hexagonal ZrPt3(10-13) surface [P63/mmc] was studied in r2SCAN+rVV10, where its surface energy σ equals 2.44 J m⁻².
Within r2SCAN, the (1-10) surface of NbNOF6 [P-1] is found to have a surface energy σ of 0.11 J m⁻².
The (10-14) surface of Hf2IrAl3 [R-3m] was studied in r2SCAN, where its surface energy σ equals 2.14 J m⁻².
monoclinic ordered CuInSe1.5S0.5(11-1) surface [C2] was studied in r2SCAN, where its surface energy σ equals 0.43 J m⁻².
tetragonal ordered Sn0.25Ge0.5Si0.25(111) surface [I-42d] was studied in r2SCAN (remark: may be polar), where its surface energy σ equals 1.13 J m⁻².
Within r2SCAN, tetragonal BiZr2O2(103) surface [I4/mmm] is found to have a surface energy σ of 0.94 J m⁻².
hexagonal BaSr2SbN(10-10) surface [P63/mmc] was studied in r2SCAN, where its surface energy σ equals 0.67 J m⁻².
tetragonal KCu4Te2S(101) surface [P4/mmm] was studied in PBEsol, where its surface energy σ equals 0.24 J m⁻².